{"compound": "Sn2Pt2S7Se", "space_group": "#8", "system": "-3% strain applied along the [100] axis", "method": "SevenNet-l3i5+D3(BJ) (machine-learned potential)", "cell volume per atom [Å^3/atom]": 20}
{"compound": "RhCuAl2 intermetallic", "space_group": "#123", "method": "SevenNet-0 (machine-learned potential)", "remark": "doubtful: it relaxed to a cell whose proportions differ from the given one's by over 8%", "C44 [GPa]": 39.10, "Poisson's ratio (Hill)": 0.402, "longitudinal sound speed in the polycrystalline material [km/s]": 5.549, "transverse elastic wave velocity in the polycrystal [km/s]": 2.245, "Debye temperature Θ_D from the average sound velocity [K]": 318.2}
{"compound": "SnGeBi4Te8", "system": "sheet, -1% uniaxial strain along a shortest lattice vector", "method": "DFT-PBEsol", "electron affinity [eV]": 4.3}
{"compound": "BiTeCl", "system": "free-standing 2D crystal, +0.8% uniaxial strain along the shortest lattice vector", "method": "DFT-PBEsol", "average nearest-neighbor distance [Å]": 2.944, "z_max − z_min of the atomic positions [Å]": 3.356, "shortest bond length from Te to its first coordination sphere [Å]": 3.009, "longest Te–neighbour distance in the first coordination sphere [Å]": 3.014, "in-plane strain perpendicular to the loading direction [%]": -0.208}
{"compound": "Ru3Cu", "space_group": "P-6m2", "method": "BLYP", "remark": "doubtful: it includes the strain energy of another functional's geometry", "enthalpy of formation [eV/atom]": 0.2}
{"compound": "ordered SiAs0.5P0.5", "system": "free-standing 2D crystal", "method": "DFT-PBE", "remark": "doubtful", "electron affinity [eV]": 3.9}
{"compound": "B3NAs2", "space_group": "Imm2", "method": "GLLB-SC", "m_e* [m0]": 0.36}
{"compound": "ScIn3Al2N6 (scandium indium aluminum nitride)", "space_group": "#156", "system": "+4.5% strain applied along the [0001] axis", "method": "DFT-PBEsol", "cell volume per atom [Å^3/atom]": 14}
{"compound": "InAlPSb", "space_group": "#160", "method": "DFT-PBE", "enthalpy of formation [eV/atom]": -0.2}
{"compound": "AlB7N8", "space_group": "Cmm2", "system": "-1.5% uniaxial strain along [100]", "method": "HSE06@PBE", "calculated bandgap energy [eV]": 5.4}
{"compound": "SnS", "space_group": "Imm2", "system": "+2.4% biaxial strain in the (010) plane, other dimensions held", "method": "optB88-vdW", "remark": "doubtful", "max. Γ phonon freq. (computed cell) [cm-1]": 106.3, "energy relative to the unstrained structure [meV per atom]": 9.883, "mean biaxial stress (tension positive) [GPa]": 2.275}
{"compound": "TaSiC2", "space_group": "#156", "method": "DFT (r2SCAN)", "DOS near E_F (about ±0.2 eV) [states/eV per atom]": 0.454, "average band velocity magnitude at E_F [10⁵ m/s]": 3.403}